MgZnSe2 (#115), Cr atom occupying a Zn lattice site, ordered alloy by r²SCAN+rVV10 -> local moment on the Cr atom (charge 0, in its PAW sphere) 3.37 μB, local moment on the Cr atom (charge -1, in its PAW sphere) 3.75 μB